DFT results

Compound & System & Method & Remark & Relative energy of substitutional Cl, referenced to the most stable Cl state there [eV] & Energy of substitutional Cl paired with an Cu-site vacancy, relative to the lowest-energy Cl state there [eV] & Energy of the Cl interstitial/interstitialcy relative to the lowest-energy Cl configuration there [eV] \\
\hline
Cl diffusion along the coincidence interface of Cu(111) with two sheets of graphene & coincidence lattice of 12:13 surface meshes, azimuthal rotation 16.1°, graphene strained by -1.5% and -1.5% & r2SCAN+rVV10 & the same calculation in r2SCAN missed its lab check; an idealized interface & 0.00 & 0.35 & 0.42 \\